Simulation summary

With rev-vdW-DF2//r2SCAN+rVV10, we obtain for the reaction Si3H8(g) + H* → Si2H5* + SiH4(g) (exchange with a surface group; the molecule's Si atom gives one of its own H atoms to the leaving group, and takes the surface's) at a surface Ge atom next to Ge on H-covered Si(001)-2×1 (2.36 nm² cell) (remark: not checked against measurements) a ΔE_ads before reaction (negative if bound) of -0.45 eV, an energy change on going from the separated reactants to the separated products of -0.54 eV, a reaction energy from separated reactants to adsorbed products, before desorption of -0.74 eV and an energy required to desorb the gaseous product of 0.20 eV.

Calculations on the etch step (*O)2Si(OH)2 + HBr(g) → (*O)2SiBr(OH) + H2O(g) (HBr replacing OH) on hydroxylated α-quartz SiO2(0001) surface with a geminal silanol density of 9.7 OH/nm² (cell area 1.44 nm²) with r2SCAN+rVV10 (remark: not checked against measurements) yield an adsorption energy of the reactant in the initial state, negative when bound of -0.28 eV, an energy change of reaction, separated reactants to products after desorption of 0.56 eV, a reaction energy from the separated reactants to the adsorbed products, before desorption of 0.28 eV and an E_des(product) of 0.28 eV.

With RPBE//r2SCAN+rVV10, we obtain for the reaction SiCl4(g) → SiCl3* + Cl* (dissociative adsorption) at two bonded surface atoms (bare Si and bare Si) on otherwise H-terminated Si(110) (surface supercell of 1.25 nm²) (remark: not checked against measurements) a ΔE_ads before reaction (negative if bound) of 0.21 eV and an E_rxn (product vs. separated reactants) of -1.09 eV.

With HSE06-D3(BJ)//r2SCAN+rVV10, we obtain for the reaction O-H* + AlBr3 → O-AlBr2* + HBr (first ligand exchange) on hydroxylated α-Al2O3(0001), with 15.3 bridging OH per nm² (1.37 nm² cell) (remark: not checked against measurements) a ΔE_ads before reaction (negative if bound) of -3.27 eV, an energy change on going from the separated reactants to the separated products of -1.79 eV, a ΔE_rxn from the separated reactants to the separated products, at the most favourable site found of -1.85 eV, a reaction energy from separated reactants to adsorbed products, before desorption of -2.41 eV and an energy required to desorb the gaseous product of 0.63 eV.

Calculations on the reaction In(CH3)3(g) → In(CH3)2* + CH3* (dissociative adsorption; In(CH3)2 goes to the N atom and CH3 to the In atom) at two bonded surface atoms (bare In and bare N) on clean InN(10-10) surface (surface supercell of 1.61 nm²) with HSE06-D3(BJ)//r2SCAN+rVV10 (remark: not checked against measurements) yield a ΔE_ads before reaction (negative if bound) of -2.10 eV and an E_rxn (product vs. separated reactants) of -2.74 eV.

With ωB97M-V//r2SCAN+rVV10, we obtain for the reaction AlCl3(g) + H* → AlCl2* + HCl(g) (exchange with a surface group; the molecule's Cl atom bonds to the surface group's H atom, and the rest of the molecule stays on the surface) at a surface Al atom on H-covered AlN(0001) (H on three top atoms in four, 1.00 nm² cell) (remark: not checked against measurements) a ΔE_ads before reaction (negative if bound) of -3.14 eV, an energy change on going from the separated reactants to the separated products of -0.40 eV, a reaction energy from separated reactants to adsorbed products, before desorption of -0.65 eV and an energy required to desorb the gaseous product of 0.25 eV.

With rev-vdW-DF2//r2SCAN+rVV10, we obtain for the etch step (*Ge)3GeH + HF(g) → (*Ge)3GeF + H2(g) (HF replacing H) on Ge(111) surface with each topmost Ge atom bonded to one H atom (in-plane cell area of 1.25 nm²) (remark: not checked against measurements) an energy of adsorption before reaction (negative = favourable) of -0.15 eV, a ΣE(isolated products) − ΣE(isolated reactants) of -0.42 eV, a reaction energy from separated reactants to adsorbed products of -0.47 eV and an E_des of the gaseous product of 0.05 eV.

With RPBE//r2SCAN+rVV10, we obtain for the ligand transfer F* + Sn(acac)2 → acac* + SnF(acac), which hands acac to a top Al atom (originally bonded to 4 F and 2 O) on AlOF in the amorphous phase (cell area 1.39 nm²) (remark: not checked against measurements; one site of one small amorphous model; the starting site has a lower form) an adsorption energy of the reactant in the initial state, negative when bound of 0.32 eV, a reaction energy from the separated reactants to the adsorbed products, before desorption of 2.67 eV and an energy of reaction from isolated reactants to desorbed products, with the surface in its most stable structure found of -0.31 eV.

Calculations on the reaction SiH2(g) + CH3* → CH2(SiH3)* (insertion in a surface bond) at a surface C atom at a step's edge on otherwise hydrogen-covered (0001) face of 4H-SiC with bilayer steps (neighbouring C atom carrying H, lateral cell area 2.62 nm²) with RPBE//r2SCAN+rVV10 (remark: not checked against measurements; a structure isn't fully relaxed) yield a ΔE_ads before reaction (negative if bound) of -0.28 eV and an E_rxn (product vs. separated reactants) of -1.83 eV.

Calculations on the ligand transfer F* + SiCl4 → Cl* + SiFCl3, which hands Cl to a top Zn atom (originally bonded to 5 F) on ZnF2 surface with (110) orientation (cell area 1.65 nm²) with rev-vdW-DF2//r2SCAN+rVV10 (remark: not checked against measurements) yield an adsorption energy of the reactant in the initial state, negative when bound of -0.61 eV, an energy change of reaction, separated reactants to products after desorption of -0.77 eV, a reaction energy from the separated reactants to the adsorbed products, before desorption of -0.77 eV and an E_des(product) of 0.00 eV.

With r2SCAN+rVV10, we obtain for the ligand transfer F* + SiBr4 → Br* + SiFBr3, which hands Br to a top La atom (originally bonded to 9 F) on LaF3 surface with (0001) orientation (cell area 1.33 nm²) (remark: not checked against measurements) an adsorption energy of the reactant in the initial state, negative when bound of -0.67 eV, an energy change of reaction, separated reactants to products after desorption of -0.78 eV, a reaction energy from the separated reactants to the adsorbed products, before desorption of -1.45 eV and an E_des(product) of 0.67 eV.

Calculations on the reaction AsH3(g) → AsH2* + H* (dissociative adsorption; AsH2 goes to the In atom and H to the P atom) at two bonded surface atoms (bare In and bare P) on clean InP(110) surface (simulation cell of area 1.47 nm²) with HSE06-D3(BJ)//r2SCAN+rVV10 (remark: not checked against measurements) yield a pre-reaction adsorption energy (negative = energetically favorable) of -0.80 eV and an energy change on forming the product from the separated reactants of -1.19 eV.

Calculations on the ligand transfer F* + AlCl(CH3)2 → Cl* + AlF(CH3)2, which hands Cl to a top Ga atom (originally bonded to 6 F) on sixfold-coordinated site on GaF3(01-12) (cell area 2.01 nm²) with RPBE//r2SCAN+rVV10 (remark: not checked against measurements) yield an adsorption energy of the reactant in the initial state, negative when bound of -1.25 eV, an energy change of reaction, separated reactants to products after desorption of -0.34 eV, a reaction energy from the separated reactants to the adsorbed products, before desorption of -1.65 eV and an E_des(product) of 1.31 eV.

Calculations on the etch step HF(g) → F (on 1 Hf) + H (on 1 O) (HF splitting its H-F bond, starting over Hf and O) on amorphous HfO2 surface with an F coverage of 6.7 nm⁻² (cell area 1.19 nm²) with rev-vdW-DF2//r2SCAN+rVV10 (remark: not checked against measurements; one patch of a glass that a learned potential made; the surface is metastable, as it has a lower form) yield an adsorption energy of the reactant in the initial state, negative when bound of -0.49 eV, a product energy with respect to the separated reactants of -1.01 eV and an E(lowest product found) − E(separated reactants) for the same dissociation (product bonding may differ from the equation) of -1.05 eV.

Calculations on the etch step *ZrF4 + HCl(g) → *ZrF4-Cl + H (on 1 O) (HCl splitting its H-Cl bond) on fluorinated monoclinic ZrO2(-111), with 18.0 F per nm² (at a site with one Zr that starts bonded to O at 1.97, O at 1.99, O at 2.24, F at 2.02, F at 2.07, F at 2.16 and F at 2.36 Å, 1.33 nm² cell) with r2SCAN+rVV10 (remark: not checked against measurements; the surface is metastable, as it has a lower form) yield an energy of adsorption before reaction (negative = favourable) of -0.39 eV.

With rev-vdW-DF2//r2SCAN+rVV10, we obtain for the etch step *TiBr + HBr(g) → *TiBr-Br + H (on 1 O) (HBr splitting its H-Br bond; once the site has reacted with 1 HBr) on bare anatase TiO2(101) (1.16 nm² cell) (remark: not checked against measurements) an energy of adsorption before reaction (negative = favourable) of -0.65 eV.